{"formula": "L12 PtCu₃", "experiment": "a = 3.717 Å (cubic)", "xc": "vdW-DF-cx", "unit cell dimension a [Å]": 3.681}
{"formula": "B2 YRh", "experiment": "a = 3.41 Å (CsCl type, 298 K)", "xc": "DFT (LDA)", "unit cell dimension a [Å]": 3.351}
{"formula": "lanthanum hexaboride", "sg": "Pm3̄m", "experiment": "a = 4.156 Å (cubic hexaboride)", "xc": "BEEF-vdW", "unit cell dimension a [Å]": 4.158}
{"formula": "Lu₅Si₃", "sg": "P6₃/mcm", "experiment": "a = 8.21, c = 6.14 Å (Mn5Si3 type)", "xc": "r2SCAN+D3", "unit cell dimension a [Å]": 8.150, "c [Å]": 6.084}